Q: What does PBEsol give for As_Si in stishovite (O₂Si) (on 1 of 8 sublattice sites)?
A: The energy of substitution is 6.8 eV.

Task: estimate the PBEsol result for a substitutional vanadium impurity at the molybdenum site (8-fold site) in Co₇Mo₂Nb₃W [R3m, #160] (on 1 of 8 sublattice sites).
Answer: energy of substitution -0.2 eV

Task: estimate the PET-OMat-S (machine-learned potential) result for Cu substituting for Au in Ni3AuC [Pm-3m] (1 in 8).
Answer: energy of substitution 0.0 eV

Task: estimate the r2SCAN+SOC result for Ga_Pt (next to 1 Au and 11 Pt) in AuPt₈ [I4/mmm, #139] (on 1 of 24 sublattice sites) (remark: doubtful: it includes the strain energy of another functional's geometry).
Answer: energy of substitution -1.6 eV

Q: What does r2SCAN give for Sc substituting for Cu in CuAl2O4 [Fd-3m] (1 in 4)?
A: The energy of substitution is -7.7 eV.

Task: estimate the r2SCAN result for Mg_Si in L12 Ni₃Si (on 1 of 8 sublattice sites).
Answer: energy of substitution 1.7 eV

Task: estimate the HSE06 result for S_O in Br₅Cs₂MoO [I4mm, #107] (on 1 of 4 sublattice sites).
Answer: energy of substitution 2.3 eV

Task: estimate the optB88-vdW result for Al substituting for Sn (4-fold site) in SrMg2Sn2 [Cmme] (1 in 12) (remark: doubtful: it includes the strain energy of another functional's geometry).
Answer: energy of substitution 0.1 eV